[r2SCAN+SOC] Mg3Ga (Pm-3m), (111) surface, 10.0 Å film (remark: doubtful): density of states within about 0.2 eV of the Fermi energy = 0.330 states/eV per atom
[DFT-LDA] CaMgAuAl (C2/m), (110) surface, 8.1 Å film: density of states within about 0.2 eV of the Fermi energy = 0.682 states/eV per atom
[DFT (PBEsol)] Ti2Pt (I4/mmm), (100) surface, 6.3 Å film: density of states within about 0.2 eV of the Fermi energy = 1.202 states/eV per atom
[r2SCAN+SOC] Nb5In2 (C2/m), (100) surface, 14.9 Å film: density of states within about 0.2 eV of the Fermi energy = 0.766 states/eV per atom